First-principles data

formula, space group, system, method, remark, top zone-centre optical mode [1/cm]
CdLu2SiO6, R-3, -, SevenNet-l3i5 (machine-learned potential), without LO-TO splitting, 701
TiP2O6F2, P-3m1, (0001) plane strained biaxially by +0.75%, r²SCAN+D3(BJ), without LO-TO splitting, 1160
Na2ZnSnSTe3, Cm, -, DFT (r2SCAN), without LO-TO splitting, 302
Sr4HfPbO8, P2/m, sheared by +6.75% between the [001] and [010] axes, DFT (r2SCAN), without LO-TO splitting, 631
TiMoSi2C4, P3m1, at 8 gigapascals, PET-OMat-S (machine-learned potential), without LO-TO splitting, 805
MoP2, C2/m, -, PET-OMAD-S (machine-learned potential), without LO-TO splitting, 455
HfTiRuPtSb2, Cc, "uniaxial [010] strain of +2.4%, laterally clamped", DFT (r2SCAN), without LO-TO splitting, 246
BaPtIn3, I4mm, -, DFT-PBEsol, without LO-TO splitting, 163